First-principles data

1. α-cristobalite SiO2(101) with 4.9 single silanols per nm², I atom (in a molecule with no bond to the surface; bonded to 5 F) of intact adsorbed IF5, coverage 0.61 per nm²: r2SCAN ΔSCF on r2SCAN+rVV10 geometries (remark: its lab check passed, but had no case like this) I 3d5/2 binding energy (referenced to the vacuum level of the adsorbate-free surface, calibrated to one measured line) 632.42 eV